Crystal & Symmetry & Functional & Result \\
\hline
CuPt2AgAl4 & Pmmm & DFT-r2SCAN & DOS within ~0.2 eV of EF 0.238 states/eV per atom \\
CrCo & Pnma & DFT-r2SCAN & volume 10.5 Å3/atom \\